First-principles data

| formula | symmetry | method | remark | total magnetic moment per atom [μB per atom] |
|---|---|---|---|---|
| Ag2ZnSnS4 | I-42m | DFT-r2SCAN | - | 0.00 |
| Cs$_2$K$_2$TeO$_5$ | P4$_2$/mnm | DFT-r2SCAN | - | 0.00 |
| AgRhS$_2$ | P2$_1$/m | r2SCANh | - | 0.00 |
| Pb4Se3S | P4/mmm | r2SCAN+rVV10 | - | 0.00 |
| Ca3Ni6SiB2 | R-3m | DFT-r2SCAN | - | 0.00 |
| Sn$_3$Te$_4$ | R-3m | optB86b-vdW | - | 0.00 |
| Tb$_2$MnIr$_3$ | P6$_3$/mmc | DFT-r2SCAN | 4f moments left out | 0.00 |
| LaNb$_2$O$_6$ | C2/m | DFT-r2SCAN | - | 0.00 |
| Hg$_4$MnAl$_2$Te$_8$ | I-4m2 | r2SCAN+rVV10 | - | 0.00 |
| sphalerite-type zinc polonide | - | B3LYP | - | 0.00 |
| magnesium niobate | Pbcn | DFT-r2SCAN | - | 0.00 |
| Sr$_3$CaCl$_4$F$_4$ | P4mm | DFT-HSE06 | - | 0.00 |